First-principles data

With PBEsol, we obtain for TiRuAl6 (P4/mmm) an elastic constant C33 of 192.6 GPa, an elastic constant C44 of 97.94 GPa, a Poisson's ratio (Hill average) of 0.257, a longitudinal speed of sound in a polycrystal of 7.262 km/s, a transverse speed of sound in a polycrystal of 4.153 km/s and an elastic Debye temperature of 559.8 K.
With PBEsol, we obtain for MgBi2O6 (P-31m) an elastic constant C33 of 109.7 GPa, an elastic constant C44 of 45.70 GPa, a Poisson's ratio (Hill average) of 0.302, a longitudinal speed of sound in a polycrystal of 4.626 km/s, a transverse speed of sound in a polycrystal of 2.462 km/s and an elastic Debye temperature of 349.0 K.
Calculations on Cd2GeSiAs4 (I-42m) with PBEsol yield an elastic constant C33 of 96.52 GPa, an elastic constant C44 of 34.42 GPa, a highest zone-centre vibration of the computed cell of 372.9 cm⁻¹, a Poisson's ratio (Hill average) of 0.329, a longitudinal speed of sound in a polycrystal of 4.195 km/s and a transverse speed of sound in a polycrystal of 2.118 km/s.
With PBEsol, we obtain for Ta2VC3 (tantalum vanadium carbide) (P-3m1) an elastic constant C33 of 558.3 GPa, an elastic constant C44 of 253.0 GPa, a Drude plasma energy (mean over directions) of 5.538 eV, a Drude plasma energy (in the basal plane) of 5.531 eV, a Drude plasma energy (along c) of 5.552 eV and a resistivity times mean free path, ρλ (mean over directions) of 8.867 10⁻¹⁶ Ω m².
With PBEsol, we obtain for pentacopper silicide (P-62m) an elastic constant C33 of 300.2 GPa, an elastic constant C44 of 57.10 GPa, a Poisson's ratio (Hill average) of 0.361, a longitudinal speed of sound in a polycrystal of 5.353 km/s, a transverse speed of sound in a polycrystal of 2.495 km/s and an elastic Debye temperature of 371.4 K.
With PBEsol, we obtain for Zr4InC2Se (P-6m2) an elastic constant C33 of 261.3 GPa, an elastic constant C44 of 102.3 GPa, a Poisson's ratio (Hill average) of 0.214, a longitudinal speed of sound in a polycrystal of 6.248 km/s, a transverse speed of sound in a polycrystal of 3.769 km/s and an elastic Debye temperature of 482.9 K.
With PBEsol, we obtain for InAlPAs (P-4m2) an elastic constant C33 of 98.18 GPa, an elastic constant C44 of 45.56 GPa, a Poisson's ratio (Hill average) of 0.285, a Vickers hardness (empirical estimate) of 5.281 GPa, a longitudinal speed of sound in a polycrystal of 5.219 km/s and a transverse speed of sound in a polycrystal of 2.861 km/s.
With PBEsol, we obtain for BaCaLa2Ir (P4/mmm) an elastic constant C33 of 59.65 GPa, an elastic constant C44 of 12.64 GPa, a Drude plasma energy (mean over directions) of 2.792 eV, a Drude plasma energy (in the basal plane) of 2.712 eV, a Drude plasma energy (along c) of 2.946 eV and a resistivity times mean free path, ρλ (mean over directions) of 23.44 10⁻¹⁶ Ω m².
Calculations on W3MoC2Si2 (P3m1) with PBEsol yield an elastic constant C33 of 379.3 GPa, an elastic constant C44 of 136.0 GPa, a Poisson's ratio (Hill average) of 0.335, a longitudinal speed of sound in a polycrystal of 5.676 km/s, a transverse speed of sound in a polycrystal of 2.830 km/s and an elastic Debye temperature of 405.6 K.
Calculations on KLaBaF6 (potassium lanthanum barium fluoride) (P3) with HSE06 yield an elastic constant C33 of 87.66 GPa, an elastic constant C44 of 27.16 GPa, a Poisson's ratio (Hill average) of 0.262, a longitudinal speed of sound in a polycrystal of 4.291 km/s, a transverse speed of sound in a polycrystal of 2.437 km/s and an elastic Debye temperature of 315.8 K.
With HSE06, we obtain for HfPtGe2 (hafnium platinum germanide) (P4/nmm) an elastic constant C33 of 212.7 GPa, an elastic constant C44 of 81.11 GPa, a Poisson's ratio (Hill average) of 0.290, a longitudinal speed of sound in a polycrystal of 4.212 km/s, a transverse speed of sound in a polycrystal of 2.289 km/s and an elastic Debye temperature of 295.6 K.
Calculations on ordered Mg0.5Hg0.5O (P63/mmc) with PBEsol yield an elastic constant C33 of 414.8 GPa, an elastic constant C44 of 4.60 GPa and a Poisson's ratio (Hill average) of 0.373.